First-principles data

compound & space group & method & result \\
\hline
Ag₂CuSbTe₄ & I-42m, #121 & DFT-r2SCAN & formation energy per atom -0.05 eV per atom \\
Li₃PtSi & R3m, #160 & phonons alone in PBEsol, at 300 K & electronic mean free path ℓ at T = 300 K 15.1 nm \\